DFT results

Q: What does r2SCAN+SOC give for NaBaHgBi(110) (F-43m) (5.7-Å-thick slab)?
A: The electron affinity is 2.30 eV.

Task: estimate the LDA result for the (100) surface of HfSnGe2O8 (Cmmm) (9.7 Å film).
Answer: electron affinity 7.14 eV

Task: estimate the r2SCAN result for a sheet of GeP (R-3m) (3 layers).
Answer: electron affinity 4.73 eV

Q: What does PBEsol give for a 2D sheet of InSb2S4F?
A: The electron affinity is 4.16 eV.

Q: What does HISS give for Pb3SSeTe(110) (C2/m) (12.4-Å-thick slab)?
A: The electron affinity is 3.51 eV.

Task: estimate the r2SCAN result for MgGeN2(001) (P21/c) (8.3-Å-thick slab).
Answer: electron affinity 3.77 eV

Task: estimate the PBEsol result for KO3Br(11-20) (R3m) (8.9-Å-thick slab).
Answer: electron affinity 2.59 eV

Q: What does HISS+SOC give for Bi2O2Se(100) (C2/c) (4.1-Å-thick slab)?
A: The electron affinity is 2.81 eV.

Q: What does PBEsol give for the (110) surface of HgZn2S3 (P21) (3.8 Å film)?
A: The electron affinity is 3.69 eV.

Q: What does optB88-vdW give for a thin film exposing the (11-20) face of SrHgO2 (around 12 angstroms thick, outermost mercury swapped out for zinc)?
A: The electron affinity is 1.97 eV.

Q: What does r2SCAN give for Mg2Zn3S4Se(100) (Imm2) (7.8-Å-thick slab)?
A: The electron affinity is 3.24 eV.

Q: What does HSE06 give for Ga2S2Te(010) (Cc) (10.4-Å-thick slab)?
A: The electron affinity is 4.27 eV.